First-principles data

Au2ZrCl6 [P-3m1, no. 164]; DFT (PBEsol) (remark: doubtful); electron band mass 0.37 mₑ